Computed values

| formula | case | theory | remark | overall reaction energy per atom removed [eV] |
|---|---|---|---|---|
| surface-fluorinated monoclinic ZrO2(-111) (F coverage: 18.0 atoms/nm²) | reaction Zr* + 4 F* + 4 CH3OH(g) → Zr vacancy + Zr(OCH3)4(g) + 4 HF(g) at a top Zr atom (originally bonded to already come out onto the surface, 6.4 Å from its site, and has 6 F), rebuilt surface structure, A_cell = 1.33 nm² | ωB97M-V//r²SCAN+rVV10 | r2SCAN+rVV10 missed its lab check on which materials etch; the surface has many rebuilt forms, and lower ones may exist; the surface is metastable, as it has a lower form | 4.38 |